- AgCu15Al16Se24S8 (P1): B3LYP bandgap calculated with spin–orbit coupling (SOC) 2.60 eV, crystallographic density D_x 4.26 g/cm3, formation energy ΔE_cp relative to the most competing phases 8 meV/atom
- Ba24CrO72Te15 (P3m1): HSE06 bandgap calculated with spin–orbit coupling (SOC) 3.11 eV
- F8KO24S8Tl7 (Cm): HSE06 bandgap calculated with spin–orbit coupling (SOC) 5.97 eV, crystallographic density D_x 4.50 g/cm3, formation energy ΔE_cp relative to the most competing phases 1 meV/atom
- In7SbSe20 (Cm): HSE06 bandgap calculated with spin–orbit coupling (SOC) 1.30 eV
- Cd12Se16SnZn3 (I-43m): HSEsol bandgap calculated with spin–orbit coupling (SOC) 1.06 eV, crystallographic density D_x 5.57 g/cm3
- AsGa8Mg16N32P7 (Cm): r2SCANh bandgap calculated with spin–orbit coupling (SOC) 3.88 eV, crystallographic density D_x 3.98 g/cm3, formation energy ΔE_cp relative to the most competing phases 34 meV/atom
- K4SrU3O12 (Im-3m): HSE06 bandgap calculated with spin–orbit coupling (SOC) 3.23 eV
- Ba7CaO48Pt8Te8 (P312): r2SCANh bandgap calculated with spin–orbit coupling (SOC) 3.48 eV, crystallographic density D_x 6.65 g/cm3, formation energy ΔE_cp relative to the most competing phases 10 meV/atom
- Cd4Mg7PbS16Zn4 (I-4): r2SCANh bandgap calculated with spin–orbit coupling (SOC) 1.97 eV, crystallographic density D_x 3.60 g/cm3, formation energy ΔE_cp relative to the most competing phases 54 meV/atom
- Cu15InO16Sr8 (C2/m): HSE06 bandgap calculated with spin–orbit coupling (SOC) 1.86 eV, crystallographic density D_x 5.37 g/cm3, formation energy ΔE_cp relative to the most competing phases 82 meV/atom
- GeMg56N48Si7 (F222): HSE06 bandgap calculated with spin–orbit coupling (SOC) 2.78 eV
- GeO40Sn15Zn8 (Cm): r2SCANh bandgap calculated with spin–orbit coupling (SOC) 2.61 eV, crystallographic density D_x 6.13 g/cm3, formation energy ΔE_cp relative to the most competing phases 96 meV/atom